Computed values

aluminum nitride AlN, zinc dopant on an aluminum site adjacent to an interstitial hydrogen atom, charge -1, spin 1/2, about Cs symmetry, nucleus: Al with 4 N at 1.87 to 1.90 Å, 4.0 Å from the atom with the most spin; DD-PBE0 on HSE06 geometries (remark: this charge is never the stable one; the isotropic part lacks core polarization); isotropic component of the aluminum-27 hyperfine interaction: 28.0 MHz; ²⁷Al anisotropic hyperfine constant b (A∥ = a + 2b): 2.42 MHz